Computed values

| compound | symmetry | theory | result |
|---|---|---|---|
| K2MoOCl5 | Pnma | r2SCAN+U+rVV10 | mean Bader effective charge Q_B of K 0.88 e; mean Bader effective charge Q_B of Mo 2.28 e; mean Bader effective charge Q_B of O -0.74 e; mean Bader effective charge Q_B of Cl -0.66 e |
| Li2CrO2 | Immm | HSE06 | computed E_gap 3.37 eV |
| NbIr5 | Cmmm | r2SCAN | Nb-site V_zz 2.97 ×10²¹ V/m²; EFG asymmetry parameter η at the Nb site 0.21; Nb quadrupolar coupling constant C_Q (absolute value) 23.0 MHz; maximum niobium nuclear quadrupole resonance (NQR) frequency 3.82 MHz |
| Ag2HgSn2Br6 | P-1 | r2SCAN+rVV10 | Ag-site V_zz -9.08 ×10²¹ V/m²; EFG asymmetry parameter η at the Ag site 0.28; Sn-site V_zz -10.0 ×10²¹ V/m²; EFG asymmetry parameter η at the Sn site 0.54 |
| AlIrO4 | I4_1md | r2SCAN | Fermi-level density of states g(E_F) in the presence of SOC 0.21 per eV per atom; atomization energy per atom with SOC 5.46 eV/atom |
| SrCa2WO6 | R-3 | r2SCAN | d_NN(W–O) 1.93 angstrom; d_NN(Ca–O) 2.31 angstrom; d_NN(Sr–O) 2.47 angstrom |
| La2NiP2 | P6_3/mmc | r2SCAN | E_F-referenced center of mass of the occupied P 3p partial DOS -2.63 eV |
| Y3CBr5 | P-1 | HSE06 | computed direct band gap 0.94 eV; computed band gap with SOC 0.88 eV |
| NiRhIrPd | P4mm | r2SCAN | mean Bader effective charge Q_B of Ni 0.29 e; mean Bader effective charge Q_B of Rh 0.07 e; mean Bader effective charge Q_B of Ir -0.18 e; mean Bader effective charge Q_B of Pd -0.18 e |
| CaNb2F12 | C2 | r2SCAN+rVV10 shifted to the HSE06 gap | optical absorption edge at 1 μm⁻¹ (direct transitions only) 7.72 eV; computed energy difference ΔE (absorption onset minus band gap) 0.05 eV; optical absorption edge at 10 μm⁻¹ (direct transitions only) 7.85 eV; direct contribution to the absorption coefficient at 589 nm 0.00 per μm; theoretical maximum power conversion efficiency of a 0.5 μm thick solar cell from direct absorption 0.0 % |
| NbV3O10 | P-4m2 | r2SCAN+rVV10 | electron density-of-states effective mass 4.2 mₑ; effective density of states for electrons at T = 300 K 2.1e+20 cm⁻³; CB1–CB2 separation 0.74 eV; hole effective mass 2.4 mₑ; hole density-of-states effective mass 2.4 mₑ; VB effective density of states at 300 K 9.3e+19 cm⁻³ |
| K2MgZrMo4O16 | C2/m | r2SCAN with spin–orbit coupling | spin-splitting energy ΔE (VB) 0.00 meV; linear-in-k valence-band spin-splitting parameter 0.00 eV Å; conduction-electron spin splitting 0.00 meV; SOC-induced spin-splitting parameter α (conduction band) 0.00 eV Å |
| BaCo2GeAs | I4mm | r2SCAN | Co quadrupolar coupling constant C_Q (absolute value) 16.9 MHz; maximum cobalt nuclear quadrupole resonance (NQR) frequency 3.46 MHz; Ge-site V_zz 3.92 ×10²¹ V/m²; EFG asymmetry parameter η at the Ge site 0.18; Ge quadrupolar coupling constant C_Q (absolute value) 18.6 MHz; maximum germanium nuclear quadrupole resonance (NQR) frequency 3.09 MHz |
| Cs2BeHfS4 | Fddd | HSE06 | computed direct band gap 4.01 eV; computed band gap with SOC 3.89 eV; computed SOC-corrected minimum direct gap 4.01 eV |
| Ta3V2W | Cmmm | r2SCAN | density of states at the Fermi energy 0.87 per eV per atom |
| CrRu6Ga5 | Immm | r2SCAN | μ_0M 0.068 T; spin polarization of the density of states at the Fermi level 37 % |